Task: estimate the HSE06 result for the point defect Ru_In in bixbyite In2O3 in Ia-3 (charge +2, spin 3/2, on the In site with 6 O at a mean 2.18 Å, about S6 symmetry, nucleus: Ru with 6 O at 1.96 to 1.97 Å, part of the defect and with the most spin) (remark: transition-metal guests' couplings missed their lab check; the orbital term is left out, and may be large).
Answer: smallest-magnitude principal value of the ¹⁰¹Ru hyperfine tensor 62.7 MHz, ¹⁰¹Ru A-tensor eigenvalue with the second-largest absolute value 66.9 MHz, A(¹⁰¹Ru) principal component of largest magnitude 66.9 MHz and core-polarization part of the isotropic ¹⁰¹Ru hyperfine coupling 21.2 MHz